Computed values

crystal; case; functional; remark; shortest Ni-N distance from the solute [Å]; shortest Ni-Ru distance from the solute [Å]; Bader charge of the Ni solute [e]; Hirshfeld magnetic moment of the Ni solute [μB]; Voronoi volume of the Ni solute [Å³]
nickel at the coincidence-lattice interface between Ru(0001) and the N-terminated (0001) face of WC-type TaN; lowest-energy site, one solute atom per 1.01 nm², 16:13 surface unit cell match, twist angle 13.9°, TaN strain 2.2% and 2.2%; r2SCAN; an idealized interface, with no sites tried inside the TaN; 2.04; 2.57; 0.27; 0.00; 12.7